DFT results

Task: estimate the r²SCAN result for Fe2BeSi in Fm-3m (no spin).
Answer: volume 10 Å3/atom

Task: estimate the r²SCAN+rVV10 result for rhombohedral Sr4N2IBr in R-3m, #166.
Answer: volume 25 Å3/atom

Task: estimate the r²SCAN result for hexagonal Na2NbH6 (sodium niobium hydride) in P-62m, #189.
Answer: volume 9 Å3/atom

Task: estimate the r²SCAN result for FeIr in Pm-3m.
Answer: volume 13 Å3/atom